Calculated properties

We ran PBEsol on a Sn-on-In substitution in Ca8PtIn2 (P-1, no. 2) (sublattice concentration 1/6) and found that its substitution energy is -0.80 eV.
We ran r2SCAN on an As-on-O substitution in Ba3NiN2O (P4/mmm, no. 123) (sublattice concentration 1/4) (remark: doubtful) and found that its substitution energy is 4.51 eV.
When a Bi-on-Si substitution in Sn6SiO8 (F-43m, no. 216) (sublattice concentration 1/4) is calculated with r2SCAN+rVV10 (remark: doubtful: the cell's symmetry or starting geometry may have kept it from a lower structure), the substitution energy is 6.97 eV.
We ran LDA on a S-on-As substitution (site 3 of 5) in In3Al3PAs5 (Pm, no. 6) (sublattice concentration 1/10) (remark: doubtful: it includes the strain energy of another functional's geometry) and found that its substitution energy is -0.25 eV.
We ran MACE-MPA-0 (machine-learned potential) on a Mn-on-Cr substitution in Na3CrH6 (R-3, no. 148) (sublattice concentration 1/7) and found that its substitution energy is 0.01 eV.
We ran r2SCAN on a Ti-on-Hf substitution (next to 2 Au, 6 Hf and 5 Zn) in Hf4AuZn3 (Pmm2, no. 25) (sublattice concentration 1/16) and found that its substitution energy is 0.19 eV.
We ran PET-OMat-S+D3(BJ) (machine-learned potential) on a Zr-on-Nb substitution in double perovskite Sr2AlNbO6 (sublattice concentration 1/4) and found that its substitution energy is -0.81 eV.
We ran r2SCAN+SOC on Zr substituting for Y in ThSi2-type YSi2 (I41/amd) (1 in 10) (remark: doubtful: it includes the strain energy of another functional's geometry) and found that its substitution energy is 1.03 eV.
We ran r2SCAN on a Cl-on-Se substitution in ordered PbSnSe0.5Te1.5 (P1, no. 1) (sublattice concentration 1/4) (remark: doubtful: it includes the strain energy of another functional's geometry) and found that its substitution energy is -0.09 eV.
We ran HSE06 on a Li-on-Ga substitution in MgLa2Ga2 (P4/mbm, no. 127) (sublattice concentration 1/12) and found that its substitution energy is 1.20 eV.
When a Ga-on-Se substitution (site 1 of 2) in SeS2 (P1, no. 1) (sublattice concentration 1/12) is calculated with LDA (remark: doubtful: it relaxed to a cell whose proportions differ from the given one's by over 8%), the substitution energy is 0.10 eV.
When a S-on-Se substitution (site 2 of 2) in ordered Mg0.5Cd0.5Se0.75Te0.25 (C2, no. 5) (sublattice concentration 1/12) is calculated with HSE06 (remark: doubtful: it includes the strain energy of another functional's geometry), the substitution energy is -0.04 eV.
We ran r2SCAN on a Pt-on-Si substitution in Fe2Si (P-3m1, no. 164) (sublattice concentration 1/12) (remark: doubtful) and found that its substitution energy is 1.23 eV.
We ran PBEsol on a Cl-on-S substitution (site 1 of 3) in wurtzite-stannite Cu2ZnGeS4 (Pmn21, no. 31) (sublattice concentration 1/16) and found that its substitution energy is 0.66 eV.
When an Al-on-Ge substitution in stannite Cu2CdGeSe4 (I-42m, no. 121) (sublattice concentration 1/4) is calculated with PBEsol, the substitution energy is -1.25 eV.
When a Ga-on-Ge substitution in Sr2Au4Al3Ge (P-4m2, no. 115) (sublattice concentration 1/4) is calculated with PET-MAD-S 1.6 (machine-learned potential), the substitution energy is -0.41 eV.
When Sc substituting for Ti in Hf2TiSiC4 (P3m1) (1 in 4) is calculated with LDA (remark: doubtful: it includes the strain energy of another functional's geometry), the substitution energy is 1.15 eV.
When a Mn-on-Sn substitution in Sr2SnO4 (P42/ncm, no. 138) (sublattice concentration 1/4) is calculated with PBEsol (remark: doubtful), the substitution energy is -0.16 eV.
We ran HSE06 on a Zn-on-Li substitution in LiPbBr3 (P21/m, no. 11) (sublattice concentration 1/6) (remark: doubtful: it includes the strain energy of another functional's geometry) and found that its substitution energy is 3.41 eV.
We ran HSE06 on a Hg-on-Au substitution in Au2Cu (I4/mmm, no. 139) (sublattice concentration 1/18) (remark: doubtful) and found that its substitution energy is 0.14 eV.
We ran r2SCAN+rVV10 on a Sr-on-K substitution (site 3 of 3) in ordered K1.5Na0.5ZnSn (Pm, no. 6) (sublattice concentration 1/12) and found that its substitution energy is -0.46 eV.
We ran AM05 on a La-on-Y substitution in YCuSi (P63/mmc, no. 194) (sublattice concentration 1/8) (remark: doubtful: it includes the strain energy of another functional's geometry) and found that its substitution energy is 0.44 eV.
We ran r2SCAN+rVV10 on a Pt-on-Ni substitution in HfNiSi2 (P4/nmm, no. 129) (sublattice concentration 1/8) and found that its substitution energy is -0.03 eV.
We ran r2SCAN on Ca substituting for Ta (3-fold site) in TaN (P-62m) (1 in 18) and found that its substitution energy is 2.07 eV.